Computed values

We ran DD-PBE0 on HSE06 geometries on a Ga-on-Si substitution in low quartz (O2Si) (charge +1, spin 1, about C1 symmetry, nucleus: O with 2 Si at 1.60 to 1.64 Å, 2.48 Å from the atom with the most spin) (remark: HSE06, which gave the structure, may spread the hole too far) and found that its ¹⁷O isotropic hyperfine coupling constant is -9.21 MHz, its ¹⁷O anisotropic HFCC A_aniso (A∥ = A_iso + 2A_aniso) is -6.29 MHz, its ¹⁷O quadrupole coupling constant is -5.05 MHz and its integrated spin magnetization in the atom's Voronoi volume is 0.065 electrons.
When NbRh3 [P6_3/mmc, hexagonal] is calculated with PBEsol + Boltzmann transport (remark: the same calculation in r2SCAN missed its lab check), the phonon-limited electrical resistivity along a at 673 K is 25.3 μΩ cm, the electrical resistivity due to phonon scattering at 673 K, current along c is 22.6 μΩ cm and the direction-averaged phonon-limited resistivity at 673 K is 24.3 μΩ cm.
When an H atom (neighbours Zn at 1.70 Å (which has 3 O), Zn at 1.71 Å (3 O); nearest O at 2.87 and 2.87 Å) at an O vacancy holding one H (charge +1; as H on metal; the missing O was bonded to 1 Ga and 3 Zn; nearest metals Zn at 1.7 Å, Zn at 1.9 Å, Zn at 2.1 Å, Ga at 2.7 Å and In at 3.5 Å) in amorphous In-Ga-Zn oxide (In:Ga:Zn = 1:2:1) is calculated with r2SCAN (remark: such values missed their lab check, which had only other elements; a learned potential made the glass), the nuclear quadrupole coupling constant C_Q of ²H is 0.048 MHz and the asymmetry parameter η of the electric field gradient tensor is 0.71.
When the polar Pca2₁ phase of Hf0.5Zr0.5O2 with 3.12 cat.% Mg and compensating vacancies on 1.56% of O sites ((111) film at -2% biaxial strain, one quasi-random Zr16Hf15MgO63 cell) is calculated with r2SCAN+rVV10, the average Bader charge of Mg is 1.77 e, the average Bader charge of Hf is 2.72 e, the average Bader charge of Zr is 2.68 e and the average Bader charge of O is -1.36 e.
We ran r2SCAN on HSE06 geometries on interstitial H next to interstitial H in HfSiO4 [I41/amd] (charge -1, spin 1/2, about C2 symmetry, nucleus: Si with 4 O at 1.63 to 1.64 Å, 2.22 Å from the atom with the most spin, mean of 2 alike) (remark: this charge is never the stable one; the isotropic part lacks core polarization) and found that its A_iso(²⁹Si) is 7.26 MHz and its axial spin-dipolar term b of the ²⁹Si A-tensor (A∥ = a_iso + 2b) is -0.89 MHz.
We ran r2SCAN+rVV10 on wurtzite Al0.75Sc0.25N doped with 8.33% Ga on the cation sites ((0001) film at -3% biaxial strain, one quasi-random Al32Sc12Ga4N48 cell) (remark: this method missed its lab check) and found that its ε∞ (E ⊥ c) is 4.86 and its ε∞ parallel to c is 5.06.
When Gd–Ti co-doped polar o-phase HfO2 (Pca2_1) with Gd on 12.5% and Ti on 6.25% of cation sites, compensated by vacancies on 3.12% of O sites (stress-free, one quasi-random Hf26Gd4Ti2O62 cell) is calculated with LDA (remark: the polar phase is strongly distorted), the one third of the trace of the static dielectric tensor at fixed strain is 23.4, the static dielectric constant along the long a axis at fixed strain is 20.2, the strain-clamped static dielectric constant εbb is 24.7 and the static dielectric constant along the polar c axis at fixed strain is 25.4.
We ran PBEsol ΔSCF on r2SCAN geometries on a substitutional Au dopant neighboring a substitutional Al dopant in Si-I (charge -2, atom: Si with 3 Si at 2.32 to 2.36 Å and 1 Au at 2.36 Å, 2.4 Å from the defect) (remark: such values missed their lab check; one k-point can split like atoms by about 0.3 eV; the frozen core may make Si's shifts 10 to 20% too large) and found that its binding-energy shift of the Si 2p photoemission peak from its position in the defect-free material is -1.03 eV.
We ran scalar-relativistic r2SCAN on the isolated neutral F–Ca diatomic system (lowest electronic state found, spin-unrestricted) (remark: spin-contaminated, so the true ground state's may differ) and found that its Nα − Nβ at R = 0.6 Å is 1.
We ran ωB97X-D3(BJ) on the gas-phase addition reaction of MoO2Br2 with HI giving MoO(OH)Br2I and found that its singlet TS entropy relative to isolated reactants (T = 298 K, p = 1 bar) is -148.5 J/(mol K) and its vibrational zero-point component of Δ‡H on the singlet PES referenced to the separated reactants is -0.4 kJ mol⁻¹.
When the reaction O-H* + MoO2Cl2 → O-MoO2Cl* + HCl at a full inhibitor layer of butanethiol (bound by BuSH + OH* → C4H9S* + H2O; 4.1 per nm²), less one molecule per cell, on model native oxide of W: a-WO3, 4.1 OH nm⁻² (1.46 nm² cell, gas at 10 Pa) is calculated with transition-state theory on rev-vdW-DF2//r2SCAN+rVV10 (remark: not checked against measurements; one patch of a glass that a learned potential made; with estimated vibrations), the log₁₀ of the net reaction rate per surface site (s⁻¹) at 250 °C, side reactions ignored is -5.2, the log₁₀ of the net reaction rate per surface site (s⁻¹) at 400 °C, side reactions ignored is -4.2 and the log₁₀ of the net reaction rate per surface site (s⁻¹) at 550 °C, side reactions ignored is -3.6.
We ran RPBE + transition-state theory with r2SCAN vibrations on Si vacancy in Ru2Si [Pnma] (remark: the same calculation in r2SCAN missed its lab check on diffusion in compounds; its lowest form is Ru vacancy plus Ru on Si's site) and found that its log10 Dd ∥ c (defect diffusivity in cm²/s, T = 300 °C) is -22.7.
When *CCN → *C2 + *N on t-MoSi2(112) (tetragonal phase, Si-terminated) is calculated with r2SCAN+rVV10//rev-vdW-DF2 (remark: the same calculation in rev-vdW-DF2 missed its lab check; a much lower path may exist), the reaction barrier measured from the adsorbed reactant is 1.86 eV.
We ran PBEsol on the (32-54) twin boundary in hcp Ru (remark: the same calculation in r2SCAN missed its lab check) and found that its grain boundary formation energy is 2.313 J/m^2.
We ran ωB97M-V//ωB97X-D3(BJ) on the gas-phase dissociation GeCl2(NEtMe)⁺ → GeCl(NEtMe) + Cl⁺ (remark: not checked against measurements; the ion is at best metastable) and found that its ΔE of dissociation at 0 K is 7.64 eV.
We ran r2SCAN+rVV10 on the wurtzite polymorph of GaN ((0001) film at +1% biaxial strain, uniform polarization reversal through the layered hexagonal structure) and found that its ferroelectric polarization Ps along c, half of the total reversal 2P_s is 130.3 μC/cm², its mean anion displacement between the two polarization states, relative to the cations is 1.244 Å and its average dynamical charge per anion along the switching path is -3.00 e.
When the vapor-phase elimination of atomic Br from AsF2Br to give AsF2 is calculated with B2GP-PLYP-D3(BJ)//ωB97X-D3(BJ) (remark: not checked against measurements), the bond dissociation energy (BDE) at 0 K is 2.81 eV.
When N on O's site in amorphous In-Ga-Zn oxide (In:Ga:Zn = 1:3:2) (at an O site originally bonded to Ga at 1.86 Å, Ga at 1.89 Å, In at 2.19 Å) is calculated with HISS (remark: a learned potential made the glass; not checked against measurements, and a related check on crystals missed; a single hole may be bound too weakly; one site in one model), the transition level ε(0/−) measured down from the CBM is 2.09 eV and the acceptor ionization energy (0/−) is 1.68 eV.
When the reaction Sc(cyclo[C(CH2)CHCHCHCH])(MeCp)* → Sc(MeCp)* + cyclo[C(CH2)CHCHCHCH]* on Al/Sc-terminated Al3Sc(111) is calculated with rev-vdW-DF2 (remark: DFT didn't follow the whole path), the Sc-C separation at the saddle point for the dissociating bond is 4.39 Å, the magnitude of the TS imaginary frequency with the slab atoms held fixed is 54 1/cm, the Bader charge on the adsorbate in the transition state (net) is -0.58 e and the ZPE difference between transition state and initial state is -0.02 eV.
We ran r2SCAN on an O atom (bonded to 1 Ga and 2 Zn; 3.05 Å from the defect) at an O vacancy holding two H (charge 0; as two H on metals; the missing O was bonded to 2 In and 2 Zn; nearest metals Zn at 1.8 Å, In at 2.2 Å, In at 2.4 Å, Zn at 3.0 Å and Ga at 3.4 Å) in amorphous mixed oxide of indium, gallium and zinc in the atomic proportions 1:1:2 (remark: not checked against measurements; a learned potential made the glass; with the core hole its sign may differ) and found that its initial-state ΔBE(O 1s) vs. the O mean in the defect-free film is 0.20 eV and its O 1s BE shift (initial state only, same atom, defective minus pristine) is 0.22 eV.
When Mo(C6H6)(CO)3 adsorbed on Mo(110) is calculated with rev-vdW-DF2, the adsorption-induced change in zero-point energy is -0.07 eV, the q_Bader(ads) is -2.74 e, the change in work function due to adsorption of one adsorbate per 1.75 nm² is -0.91 eV and the wavenumber of the stiffest harmonic adsorbate mode is 3120 1/cm.
We ran B2GP-PLYP-D3(BJ)//ωB97X-D3(BJ) on the gas-phase dissociative ionization e⁻ + Hacac → acac + H⁺ + 2 e⁻ (parent molecule: acetylacetone (enol), acac: the neutral radical of the acetylacetonato ligand) (remark: this method's mean absolute error is over its lab check's limit) and found that its thermochemical onset at 0 K is 17.63 eV.
We ran TASK on r2SCAN geometries on Ge (Fd-3m) with B on 3.12% of the Ge sites (1.4×10²¹ cm⁻³) (periodic array of neutral dopants, at the undoped r2SCAN lattice, no spin-orbit coupling, conduction band edge taken at L) (remark: not checked against measurements) and found that its impurity potential seen by holes 0.40 eV from EV at a crystal momentum transfer of 0.78 Å⁻¹ (rms matrix element × V_cell) is 17 eV Å³.
We ran HSE06 on an O atom (bonded to 2 Si at 1.62 to 1.63 Å with an angle of 133°; 1.6 Å from the defect's centre; 5.6 Å into the amorphous SiO2 from the interface) at a Si dangling bond (backed by three O) (charge 0; spin moment 1 μB; 6.1 Å into the amorphous SiO2 from the interface) in a stack of N-incorporated SiO2 on Si(110) (remark: one small model of the interface) and found that its q_O (IAO, ground state) is -0.91 e.
When o-PSi is calculated with optB88-vdW//rev-vdW-DF2 (remark: not checked against measurements), the free energy of formation from the elements (solid Si + black phosphorus) at 200 °C, harmonic approximation is -0.149 eV per atom, the free energy of formation from the elements (solid Si + black phosphorus) at 300 °C, harmonic approximation is -0.148 eV per atom and the free energy of formation from the elements (solid Si + black phosphorus) at 400 °C, harmonic approximation is -0.147 eV per atom.
When Ta grown pseudomorphically on the clean (100) surface of cubic TaN (1 monolayer) is calculated with r2SCAN+rVV10 (remark: depends on the slab's thickness, as the crystal is unstable; a soft, vacancy-free slab, unlike the real crystal; the slab's layers can slide, which moves energies by 0.2 eV), the workfunction is 4.77 eV, the minimum first-layer–substrate N distance is 2.14 Å, the average Bader charge of the first-layer atoms is 0.33 e, the magnitude of the topmost atomic layer's Hirshfeld magnetic moment per atom (spin only) is 0.00 Bohr magnetons and the first moment of the top layer's d-projected DOS relative to EF is 0.78 eV.
We ran r2SCAN on an extra O atom in amorphous TiN (mean over cells, at the most stable site) (remark: a most stable site has a host atom moved to another place, and a lower one may have been missed; a learned potential made the glass) and found that its distance from O to the nearest host atom is 1.93 Å and its coordination number of O is 3.5.
When the sublimation 1/2 In2(OtBu)6(s) → InC12H27O3(g) (molecular crystal, space group P-1, 1 formula unit per primitive cell, an ordered model of a disordered crystal) is calculated with r2SCAN+rVV10//rev-vdW-DF2 (remark: the same calculation in rev-vdW-DF2 missed its lab check on differences between like compounds), the electronic sublimation energy (no vibrational corrections) is 192.7 kJ mol⁻¹ and the molar enthalpy of sublimation at T = 298 K is 187.9 kJ mol⁻¹.
We ran ωB97X-D3(BJ) on the product complex of the gas-phase protolysis Rh(Me-amd)(CO)2 + CH3OH → Rh(CH3O)(CO)2 + HMe-amd (singlet; HMe-amd: N,N'-dimethylacetamidine, Me-amd: N,N'-dimethylacetamidinate) and found that its hydrogen–nitrogen distance for the bond that the reaction forms is 1.04 Å and its H–N Mayer BO (bond made in the reaction) is 0.88.
We ran PBEsol on TiO2 anatase ((112) film at +3% biaxial strain, space group C2/c, the ideal anatase cell's axes a ≤ b, single domain at 0 K and fixed strain) (remark: the same calculation in r2SCAN+rVV10 missed its lab check) and found that its average total (electronic + ionic) dielectric constant is 61.8, its out-of-plane ε(0) is 54.0, its static dielectric constant ε0 in the a direction is 76.4, its static relative permittivity along the b axis is 76.4 and its static dielectric tensor component εcc is 32.5.
We ran PBEsol on HSE06 geometries on the O self-interstitial neighboring an interstitial H atom in polar orthorhombic HfO2 [Pca2_1, orthorhombic] (charge 0, spin 1/2, about C1 symmetry, nucleus: O with 2 O at 2.05 to 2.29 Å and 3 Hf at 2.08 to 2.22 Å, part of the defect and with the most spin) (remark: this charge is never the stable one; the electron may be partly the host's own) and found that its ¹⁷O isotropic hyperfine coupling constant is -35.4 MHz, its ¹⁷O anisotropic HFCC A_aniso (A∥ = A_iso + 2A_aniso) is -77.8 MHz, its ¹⁷O quadrupole coupling constant is -6.80 MHz and its integrated spin magnetization in the atom's Voronoi volume is 0.489 electrons.
We ran ωB97M-V/SMD//B3LYP-D4 with 12 explicit outer waters on the aqueous equilibrium [NbO(O2)(OH)(H2O)3] ⇌ [NbO(O2)(OH)2(H2O)2]⁻ + H⁺ (ligand, in any protonation state: peroxide) (remark: this method missed its lab check; the method's mean absolute error on like measurements is 1.6 log units) and found that its pKa (25 °C) is 5.6 and its standard molar Gibbs energy of reaction at 25 °C is 32.1 kJ mol⁻¹.